Mg2Au4AgAl (11-20) [No. 166], d_slab = 6.8 Å; r²SCAN (remark: doubtful); work function: 4.34 eV
NbCoP (10-10) [No. 189], d_slab = 5.2 Å; PET-OMat-S (machine-learned potential); surface energy: 2.30 J/m2
Pd4Te [P-421c], (110) surface, 7.6 Å film; HISS; density of states within about 0.2 eV of the Fermi level: 0.430 states/eV per atom
TiAu9 [No. 12]; EAM (force field); bulk modulus: 157 GPa
Ti3TaW4 [Cmm2], (100) surface, 7.9 Å film; r²SCAN; surface energy: 2.92 J/m2
Co5Te6 (10-11) [No. 148], d_slab = 16.2 Å; SG4; work function: 4.48 eV
In3GaTeSe3 [Pmn21], neutral Se-on-Ga antisite, 32-atom cell; OFR2; calculated widest gap near the Fermi level: 0.397 eV; calculated gap between filled and empty levels: 0.397 eV
CsTlCu2Cl4 (100) [No. 23], d_slab = 14.7 Å; r²SCAN+D3(BJ)-ATM; ionization energy: 5.62 eV
Cs2PtF4Cl2 [No. 139]; SevenNet-0 (machine-learned potential); volume: 24.2 Å³/atom
hexagonal close-packed Ti, Cr on a lattice site, 1/36 substitution; GGA-PBEsol; lattice constant a: 2.894 Å; lattice constant c: 4.577 Å; mean distance from the doped site to its 12 nearest neighbours: 2.833 Å; change in volume per atom: -0.711 %
ilmenite-type MgTiO3 (10-11), d_slab = 12.5 Å; MACE-MPA-0 (machine-learned potential); surface energy: 1.21 J/m2
Mg2TaN3 (100) [No. 36], d_slab = 5.1 Å; optB86b-vdW (remark: doubtful: it includes the strain energy of another functional's geometry); surface energy: 1.46 J/m2